| Crystal | Case | Functional | Remark | Result |
|---|---|---|---|---|
| AlN:Gd (16.7 cat%), layered hexagonal structure with the layers fixed flat | clamped to the wurtzite phase's (0001) plane at -3% biaxial strain, one quasi-random Al40Gd8N48 cell | PBEsol | not checked against measurements | energy relative to the wurtzite film 531.8 meV per formula unit |
| a-In-Ga-O (cation ratio In:Ga = 1:5) | Ga atom (bonded to 5 O; 3.75 Å from the defect) at an O vacancy (charge +2; the missing O was bonded to 1 In and 3 Ga; nearest metals In at 2.0 Å, Ga at 2.2 Å, Ga at 2.4 Å, Ga at 2.8 Å and Ga at 3.3 Å) | r²SCAN | such values missed their lab check; a learned potential made the glass; includes a lasting rearrangement of the glass | gallium-71 quadrupolar coupling C_Q -21.7 MHz; electric-field-gradient (EFG) asymmetry η 0.52 |
| reaction 5 MoI4(g) + 38/3 SiH3Cl(g) → Mo5Si3(s) + 20/3 SiClI3(g) + 3 SiCl2(g) + 19 H2(g) | - | optB88-vdW//rev-vdW-DF2 | this method missed its lab check, putting depositions too far uphill | ΔE_rxn (electronic) -6.32 eV; reaction free energy ΔG(T = 200 °C, pi = 1 bar for each gas) -11.87 eV; reaction free energy ΔG(T = 300 °C, pi = 1 bar for each gas) -12.87 eV; reaction free energy ΔG(T = 400 °C, pi = 1 bar for each gas) -13.89 eV |
| B-diniobium pentoxide | Cl incorporated on the O sublattice, on the 8f site with 2 Nb neighbours at a mean 1.94 Å, with the pure elements as reservoirs | HSE06 | not checked against measurements | midgap formation energy 1.65 eV; stable charge state q at midgap EF 1 e; defect formation energy at the valence band maximum (q = +1) -0.43 eV; defect formation energy at the valence band maximum (q = 0) 3.18 eV |
| a 6-atom Pd cluster on monolayer h-BN | unreacted with the surface | rev-vdW-DF2 | the same calculation in r2SCAN+rVV10 missed its lab check; the program warned about an electronic state; the flat form may be barely stable, or a saddle | energy of the heaped or upright form less the flat-lying form -1.87 eV |
| Zn atom inserted into amorphous CaMgSi2O6 | Fermi level at mid-gap | r²SCAN | not checked against measurements; a learned potential made the glass | ground-state charge state 2 e |
| rearranged form of bare β-Ga2O3(010), after replacing 10.2 O per nm² by S | 1.37 nm² cell | r2SCAN+rVV10 | a rebuilt layer, which a real surface needn't reach | initial-state mean Bader charge of the surface gallium atoms that go on to bond 1 added S 1.97 e; final-state mean Bader charge of surface gallium bonded to 1 added S 1.84 e; average initial length of the Ga–O back bonds left unbroken by the modification, for surface Ga atoms that bond to 1 added S 1.936 angstrom; ⟨d(Ga–O)⟩ of the intact back bonds after modification for surface Ga bonded to 1 of the added S atoms 1.927 angstrom |
| amorphous InGaZnO_x (In/Ga/Zn molar ratio 1/1/4) | Zn atom (neighbours O at 1.91 and 1.93 Å; H at 1.64 Å; nearest metal Zn at 2.57 Å; 1.64 Å from the defect) at an O vacancy holding one H (charge -1; as H on metal; the missing O was bonded to 4 Zn; nearest metals Zn at 1.1 Å, Zn at 1.6 Å, Zn at 2.2 Å, Zn at 3.2 Å and Zn at 3.3 Å) | r²SCAN | such values missed their lab check; a learned potential made the glass; metals trap two of the electrons, and in HSE06 such forms are almost never as stable as charge +1; includes a lasting rearrangement of the glass | ⁶⁷Zn C_Q 33.2 MHz; electric-field-gradient (EFG) asymmetry η 0.06 |